First-principles data

HSEsol run on Hg4CdSe2Te3(100) slab [I-4m2, No. 119], film 9.0 angstroms in thickness finished: calculated minimum direct band gap = 1.203 eV
HSE run on LaEuI4 [C2/c, No. 15], substitutional S on the I site (site 2 of 2), 1/16 substitution (remark: doubtful) finished: DOS near EF (about ±0.4 eV) = 0.069 states/eV per atom, spin polarization P close to the Fermi level = 2.98 %
r²SCAN run on UAsS [P4/nmm, No. 129], neutral H at an interstitial site, 24 atoms per supercell, pure elements as reference finished: formation energy = 1.47 eV
vdW-DF-cx run on Sn2InPd2RhY3 [Amm2, No. 38] finished: DOS near EF (about ±0.2 eV) = 0.539 states/eV per atom
rev-vdW-DF2 run on Rh3Pu(111) slab [Pm-3m, No. 221], film 6.8 angstroms in thickness finished: work function = 4.16 eV
PBEsol+D3(BJ) run on AgCaF4 [C2/c, No. 15], neutral Ag-site vacancy, 24-atom supercell finished: total spin moment per cell = 1 μ_B, highest spin magnetic moment among all atomic sites = 0.198 μ_B
r²SCAN run on Ti4AuN3 [P63/mmc], B substituting for N (site 2 of 2), 16.7% B finished: a = 3.027 Å, unit-cell edge length c = 23.48 Å, average nearest-neighbor distance at the 6-coordinate dopant site = 2.182 Å, relative variation of the volume per atom = 2.284 %
r2SCAN+SOC run on InIr2Sc4 [R-3m, No. 166] finished: DOS near EF (about ±0.4 eV) = 0.520 states/eV per atom